## H–Si(NH)–O–Si–H surface dimer at a strain of −1%
VASP (PBE, half hole) results
Si(2p) core-electron binding energy shift at the left atom: 1.29 eV
Si 2p core-level shift of the right atom: 1.16 eV

## AlN: AlN with 1 Ge, 1 O and 1 H added, and 1 Al and 2 N removed, structure 2397bd
Our DFT code (PBEsol) results
ΔE vs. initial structure: -2.73 eV

## LiAl₃O(BO₄)(BO₃) in P2₁/m, #11
r²SCAN results
theoretical derivative of the energy gap with respect to ln V: -9.41 eV
pressure derivative of the band gap: 59.3 meV per GPa
theoretical derivative of the smallest direct bandgap with respect to ln V: -9.41 eV

## AlN/GaN gated with NbC (strain = +0%, barrier thickness = 11 ML, In in channel layer no. 2)
Our DFT code (PBE) results
remark: planes in order from the GaN
ns: 18.1 10¹²/cm²
mean energy barrier height: 1.99 eV
smallest buckling amplitude among the nitride planes: 0.58 Å
depth of the channel electron gas: 3.85 Å

## Lu₃PtTeI₂ in R3m, #160
optB86b-vdW results
D_calc: 8.92 g/cm3
E_compound − E_competing phases: 53 meV atom⁻¹
density of states at the Fermi level: 0.58 per eV per atom

## ordered Sn₀.₅Si₀.₅S₂ in C2/m, #12
r2SCAN+rVV10 results
mean atomic volume: 22.6 Å^3/atom

## PbCu₂SiS₄ (0001) surface in P3₁21, #152, against: CdTe
band alignment (HSE06, as a correction to r2SCAN+rVV10) results
conduction-band discontinuity with respect to CdTe (HSE06 hybrid functional, lowest-energy surface): 1.25 eV
hole barrier height Φh from CdTe (HSE06, most stable facet): -0.53 eV
minimum band offset relative to CdTe (HSE06): -0.53 eV

## SnP in I4mm, (110) surface
r²SCAN results
surface energy per unit area: 0.50 J/m^2

## Rb₃TaS₄ in P4̄2₁c, #114
HSE06 results
theoretical lowest direct bandgap: 3.66 eV

## calcium scandium oxide in Fd3̄m, #227
r²SCAN results
ΔHf: -3.67 eV/atom

## TbNiGe in Pnma, #62
r²SCAN results
remark: 4f levels left out
theoretical energy band gap: 0.00 eV

## NaSrErF6 in P3, element: Na, temperature: 600, vacancies: 2
PET-OMat corrected by r2SCAN, by classical dynamics results
log Na-ion conductivity (or upper bound) at 600 K with 2% Na vacancies: -0.79 log₁₀ of S/cm

## NaSrPO₄ in P3m1, #156
r²SCAN results
ΔHf: -2.85 eV/atom

## BaI₂·H₂O in Pnma, #62
r²SCAN results
ΔHf: -1.61 eV/atom
measured: formation enthalpy = -219.8 kcal/mol for BaI2(H2O) (298 K)

## BaLaGa in Cmcm, (010) surface
PBE results
surface energy per unit area: 0.23 J/m^2

## Sr₂O(O₂) in C2/m, #12, (101̄) surface plane
r2SCAN+rVV10 results
surface energy per unit area: 0.49 J/m^2